First-principles data

* HfO2 in Pca21, interstitial H, charge +1, C1 symmetry, local vibrational mode: the highest of 3, mainly a stretch of O-H: DFT (r2SCAN) proportion of the vibrational mode's kinetic energy localised on the hydrogen of the defect 0.94, modal KE fraction (O neighbour, 0.97 Å from defect H) 0.06
* diamond cubic Si in Fd-3m, S on Si's site next to interstitial O, charge +1, C1 symmetry, local vibrational mode: the 2nd highest of 2, mainly a stretch of Si-O: DFT (r2SCAN) fractional contribution to the mode kinetic energy from a Si neighbour 1.64 Å away from the O of the defect 0.44, fractional contribution to the mode kinetic energy from a Si neighbour 1.60 Å away from the O of the defect 0.42, proportion of the vibrational mode's kinetic energy localised on the oxygen of the defect 0.11